DFT results

Formula & Space group & System & Method & Remark & Result \\
\hline
bare β-Si$_3$N$_4$ (0001) surface & - & O atom (in C5MoO5; bonded to C; one of 3 alike) of reacted Mo(CO)6 (split into C5MoO5 (on N and Si) and CO (on N and Si)), adsorbed at an areal density of 0.67/nm² & PBEsol ΔSCF on r2SCAN+rVV10 geometries & not checked against measurements; the surface is metastable, as it has a lower form; other products may be lower & core-level O 1s binding-energy shift (relative to O bonded to C in gaseous hexacarbonylmolybdenum) -1.51 eV \\
bare anatase TiO2(101) & - & surface Ti atom (bonded to 5 O, and to Cl of the adsorbate; 0.8 Å below the adsorbate-free surface's top heavy atom; one of 2 alike) beside reacted SiHCl3 (split into Cl2HSi (on O and Ti) and Cl (on Ti)), coverage 0.86 per nm² & HSE06 ΔSCF on r2SCAN+rVV10 geometries & its lab check passed, but had no case like this; other products may be lower; less sure for a transition metal in a compound & core-level Ti 2p3/2 binding-energy shift (relative to the substrate's own line) -0.22 eV \\
amorphous ternary oxide containing indium and zinc in a mole ratio of 1 to 1 & - & In atom (bonded to 6 O; 3.89 Å from the defect) at interstitial H (charge +1; as a hydroxyl; nearest metals Zn at 2.5 Å, Zn at 2.5 Å, Zn at 2.5 Å, In at 2.7 Å and In at 2.8 Å) & r2SCAN & not checked against measurements; a learned potential made the glass; includes a lasting rearrangement of the glass; without the cell's charged background, about 0.2 eV higher per unit of positive charge; with the core hole its sign may differ & initial-state In 1s binding-energy shift (relative to its element's mean in the defect-free film) -0.29 eV; initial-state In 1s binding-energy shift (relative to the same atom without the defect) -0.05 eV \\
amorphous ternary oxide containing indium and gallium in a mole ratio of 2 to 1 & - & O atom (neighbours Ga at 1.80 Å (which has 4 O), Ga at 1.85 Å (4 O), In at 2.24 Å (6 O); 1.92 Å from the defect) at an O vacancy (charge +2; the missing O was bonded to 3 Ga; nearest metals Ga at 2.2 Å, Ga at 2.5 Å, Ga at 2.6 Å, Ga at 2.8 Å and Ga at 3.1 Å) & HSE06 on r2SCAN geometries & such values missed their lab check; a learned potential made the glass; the structure isn't a minimum in HSE06 & quadrupole coupling C_Q of ¹⁷O -6.34 MHz; field-gradient asymmetry η 0.88 \\
amorphous phase of In-Ga-Zn-O with 2:1:3 cation stoichiometry & - & O atom (bonded to 1 In and 3 Zn; 2.68 Å from the defect) at interstitial H (charge -1; as a hydroxyl; nearest metals Zn at 2.3 Å, Zn at 2.4 Å, Zn at 2.5 Å, Zn at 2.6 Å and In at 2.8 Å) & r2SCAN & such values missed their lab check; a learned potential made the glass; metals trap two of the electrons, and in HSE06 such forms are almost never as stable as charge +1; includes a lasting rearrangement of the glass & quadrupole coupling C_Q of ¹⁷O -1.26 MHz; field-gradient asymmetry η 0.75 \\
α-quartz SiO2(10-10) with 7.6 vicinal silanols per nm² & - & surface O atom (bonded to Si, and to W of the adsorbate; 0.1 Å above the adsorbate-free surface's top heavy atom) beside the adsorbed product of the step O-H* + WF6 → O-WF5* + HF, coverage 0.76 per nm² & r2SCAN+rVV10 & the product may have lower forms & bond length O-Si 1.65 Å; bond length O-W (to the adsorbate) 1.84 Å \\
amorphous Ga-Zn oxide (Ga:Zn = 1:2) & - & O atom (neighbours Ga at 1.87 Å (which has 4 O), Ga at 1.91 Å (4 O), Ga at 2.01 Å (5 O), Zn at 2.37 Å (4 O); 2.94 Å from the defect) at an O vacancy (charge 0; the missing O was bonded to 1 Ga and 2 Zn; nearest metals Ga at 1.5 Å, Zn at 1.5 Å, Zn at 1.9 Å, Ga at 3.0 Å and Zn at 3.3 Å), 1 eV broadening, energy scale calibrated to ZnO's measured peak & LAK with a full core hole on r2SCAN geometries & not checked against measurements; a learned potential made the glass & peak cross-section of the O K-edge absorption (1st of 3 peaks) 1.35 Mb; peak cross-section of the O K-edge absorption (2nd of 3 peaks) 0.81 Mb; peak cross-section of the O K-edge absorption (3rd of 3 peaks) 0.50 Mb \\
Pca2_1 ZrO$_2$:(La,Sc) with 3.12% La and 3.12% Sc on the cation sublattice and 1.56% charge-compensating V_O on the O sublattice & - & stress-free, Zr$_{30}$LaScO$_{63}$ SQS supercell, one configuration & r2SCAN+rVV10 & - & mean Bader charge of La 2.12 e; mean Bader charge of Zr 2.69 e; mean Bader charge of Sc 2.14 e; mean Bader charge of O -1.35 e \\
fluorinated wurtzite ZnO(10-10), with 11.9 F per nm² & - & surface Zn atom (bonded to 3 F and O, and to F of the adsorbate; 1.2 Å below the adsorbate-free surface's top heavy atom) beside reacted NF3 (split into NO (with O from the slab, with no bond to the surface) and 3 × F (on Zn)), coverage 0.75 per nm² & r2SCAN ΔSCF on r2SCAN+rVV10 geometries & its lab check passed, but had no case like this; the surface is metastable, as it has a lower form; its calibration, in a metal, may not carry over; other products may be lower & core-level Zn 2p3/2 binding energy (from the vacuum level of the adsorbate-free surface, calibrated to one measured line) 1028.55 eV \\
reaction [Zn(CH$_2$N$_5$)$_2$(H$_2$O)$_4$] ⇌ [Zn(CH$_2$N$_5$)$_2$(OH)(H$_2$O)]⁻ + 2 H$_2$O + H⁺ in aqueous solution & - & ligand, in any protonation state: 5-aminotetrazolate & PBE0-D3(BJ)/SMD//B3LYP-D4 with no outer waters and a literature proton hydration energy & the same calculation in ωB97M-V/SMD missed its lab check; the method's mean absolute error on like measurements is 4.1 log units & pKa at 25 °C 6.5 \\
YAG (yttrium aluminium garnet) & Ia$\bar{3}$d & N atom occupying an O lattice site & HSE06 & - & distance from the N atom to its nearest neighbour, O (charge +3) 1.25 Å; displacement of the N atom from the lattice site (charge +3) 0.70 Å \\
[Zr(C$_7$H$_3$NO$_4$)(OH)$_2$(H$_2$O)$_2$] in water & - & pentagonal bipyramidal, singlet, ligand bound by 2 carboxyl O and 1 ring N; ligand, in any protonation state: dipicolinate & B3LYP-D4/C-PCM with 12 explicit outer waters & - & mean bond length from Zr to the ligand's carboxyl O 2.226 Å; mean bond length from Zr to the ligand's ring N 2.350 Å; mean bond length from Zr to hydroxide 2.020 Å; mean bond length from Zr to water 2.283 Å; number of hydrogen bonds donated to the outer waters 6; number of hydrogen bonds accepted from the outer waters 5 \\
adsorbed HCOOH → adsorbed CHOH + adsorbed O on Ru(10$\bar{1}$5) bearing 2.4 Me-amd ligands per nm² & - & 1.69 nm² cell, Me-amd: N,N'-dimethylacetamidinate & rev-vdW-DF2 & this method missed its lab check on clean surfaces' barriers & activation barrier from the adsorbed reactant 0.60 eV; reverse activation barrier from the separately adsorbed products 1.36 eV \\
amorphous Ga-Zn oxide (Ga:Zn = 1:1) & - & O atom (bonded to 1 Ga and 3 Zn; 3.43 Å from the defect) at interstitial H (charge -1; as H on metal; nearest metals Zn at 1.7 Å, Zn at 1.8 Å, Ga at 3.0 Å, Ga at 3.1 Å and Ga at 3.1 Å) & LAK on r2SCAN geometries & such values missed their lab check; a learned potential made the glass; usually not the lowest form at this charge; the sign means little, as η is near 1 & quadrupole coupling C_Q of ¹⁷O 3.92 MHz \\
elementary step Al(C$_2$H$_5$)$_3$(ads) + ZrF$_4$(ads) → Al(C$_2$H$_5$)$_3$F(ads) + ZrF$_3$(ads) on Al-terminated D0_23 ZrAl$_3$(110) & - & - & rev-vdW-DF2 & this method missed its lab check; the barrier may be too low, as DFT didn't follow the whole path & activation barrier from the separately adsorbed reactants 1.57 eV \\
monoclinic HfO2(010) between Mo(110) electrodes with 5.6 more O per nm² & - & interstitial H (3.3 Å into the electrode from the electrode's outer plane; nearest its centre are H at 0.0 Å, Mo at 1.8 Å and Mo at 1.8 Å) in a stack & PBEsol on r2SCAN geometries & atoms' shifts narrowly missed their lab check; one small model of the interface & initial-state Mo 3d binding-energy shift caused by the defect (mean over 3 atoms 3.5 Å from the defect's centre) 0.02 eV; initial-state Mo 3d binding-energy shift caused by the defect (one atom 3.6 Å from the defect's centre) 0.02 eV; initial-state Mo 3d binding-energy shift caused by the defect (mean over 3 atoms 3.7 Å from the defect's centre) 0.02 eV; initial-state Mo 3d binding-energy shift caused by the defect (one atom 3.8 Å from the defect's centre) 0.00 eV \\
protolytic elimination of HCl from GeCl(OH)$_3$ + H$_2$O to form Ge(OH)$_4$ in the gas phase & - & - & ωB97X-D3(BJ) & - & Ge-Cl distance (reacting bond in the first reactant) 2.12 Å; Ge-Cl Mayer bond order (reacting bond in the first reactant) 1.07; Hirshfeld charge on the Ge in the first reactant 0.59 e; H-O distance (reacting bond in the second reactant) 0.96 Å; H-O Mayer bond order (reacting bond in the second reactant) 1.00 \\
rock salt magnesium monoxide & - & complex of a N atom occupying an O lattice site and a Ti atom occupying a Mg lattice site, charge +2, spin 1/2, about C2v symmetry, nucleus: Ti with 5 O at 1.98 to 2.01 Å and 1 N at 2.00 Å, part of the defect, 2.0 Å from the atom with the most spin & r2SCAN on HSE06 geometries & - & net spin on the atom (in its Voronoi cell) -0.023 electrons \\
OH⁻-induced splitting of SiF$_3$-N(CH$_3$)$_2$ (SiCN model cluster) at its Si–N bond under aqueous conditions & - & 3 additional explicit water molecules, 1 M etchant, associative mechanism & ωB97M-V/SMD//B3LYP-D4 & this method missed its lab check; no saddle was found, so a constrained structure stands in for it & electronic energy of the fourth transition state relative to the separated reactants (Si-N breaks) -130.3 kJ/mol \\
copper & Fm$\bar{3}$m & solute element Ge at the (100)-oriented free surface, stepped (9 $\bar{1}$ 1) surface without reconstruction, 11.4 Å terraces, steps parallel to [011], one first-layer Cu at the terrace center replaced by Ge for every 7.6 Å of step & PBEsol & converged only to about 0.04 eV & change in the work function from the clean surface's 0.02 eV \\
3C-carborundum & F$\bar{4}$3m & interstitial Pt, N$_{defect}$ = 1e20 cm^-3, charge state +2, free-carrier scattering omitted & PBEsol (partly with r2SCAN force constants) + T-matrix and Boltzmann transport & the same calculation in r2SCAN missed its lab check on dopants that give free carriers; the defect's scattering is probably a little low; from a small supercell, whose images affect the defect strongly & mean phonon-defect scattering rate from the force-constant change alone (2 THz) 0.37 ns⁻¹; mean phonon-defect scattering rate from the force-constant change alone (3 THz) 2.3 ns⁻¹; mean phonon-defect scattering rate from the force-constant change alone (4 THz) 10 ns⁻¹; mean phonon-defect scattering rate from the force-constant change alone (6 THz) 120 ns⁻¹; mean phonon-defect scattering rate from the force-constant change alone (8 THz) 180 ns⁻¹; mean phonon-defect scattering rate from the force-constant change alone (12 THz) 130 ns⁻¹ \\
In$_2$O$_3$ in the amorphous state & - & O atom (bonded to 4 In at 2.10 to 2.28 Å), defect-free, melt-quenched sample 6 & r2SCAN with semicore states & such values missed their lab check; a learned potential made the glass & quadrupole coupling C_Q of ¹⁷O -2.47 MHz \\
slab model of the orthorhombic Pca21 ZrO$_2$ (001) surface (free-standing, 6 cation layers) & - & polar axis along c, 1×2 supercell (53 Å²) with 2 OH⁻ adsorbed on the positive surface and 2 H⁺ on the negative surface, 1 Mg substituting for Zr and 1 oxygen vacancy, dopants in the outermost cation layer of the negative polar surface & LDA on r2SCAN+rVV10 geometries & the same calculation in r2SCAN+rVV10 missed its lab check; the doped film is only metastable with the dopants in the middle; includes a rearrangement of a face with the dopants in the middle & segregation energy from the film's middle (negative if favorable) -0.889 eV per Mg \\
elementary step MoF$_5$(ads) + H(ads) → MoF$_4$(ads) + HF(ads) on tetragonal MoSi$_2$(112) (Si termination) precovered with 7.3 H nm⁻² & - & surface cell area 1.24 nm² & RPBE//rev-vdW-DF2 & the surface itself rearranges; the layer rearranges into a higher form than its reference, and a lower one may exist; the path may rise further; only an estimate, as no saddle converged; further bonds break past the saddle & activation barrier from the separately adsorbed reactants 1.85 eV \\